First-principles data

compound, symmetry, system, method, remark, result
In5AlP4Sb2, "P3m1, #156", under uniaxial strain of +0.75% in the [1-100] direction, r2SCAN, without LO-TO splitting, ω_max(Γ) 428 cm⁻¹
Na2CuPS4, "I-4, #82", -, r2SCAN, -, calculated bandgap energy 2.45 eV
Fe2Zn2OTe3, "C222, #21", -, HSE06, doubtful: it relaxed to a cell whose proportions differ from the given one's by over 8%, highest spin moment of any atom 3.539 μ_B
Rb2CdZnSb2, P-6m2, -, BEEF-vdW, without LO-TO splitting, ω_max(Γ) 161 cm⁻¹
ScI3, R-3, +1.5% biaxial strain in the (0001) plane, r²SCAN+D3(BJ), -, strain energy E_s 2.167 meV/atom; average in-plane stress (tensile positive) 0.590 GPa
InGaAlAs3, "P3m1, #156", -, r2SCAN, -, electron effective mass 0.06 mₑ
CsYIn2I4Br2, "P1, #1", -, MACE-MPA-0 (machine-learned potential), -, B_0 8 GPa
Nb6Mn4CoPd, "I4/mmm, #139", -, PBEsol, -, B_0 222 GPa